Crystal; Space group; System; Functional; Computed largest energy gap near the Fermi level [eV]; Computed occupied-unoccupied gap [eV]; net spin magnetic moment per cell [Bohr magnetons]; Highest spin moment of any atom [Bohr magnetons]
tetragonal Ba3InSe4Cl; #140; Li_i (q = 0) center, 36-atom cell; hybrid DFT (HSE06); 2.026; 0.749; 1; 0.173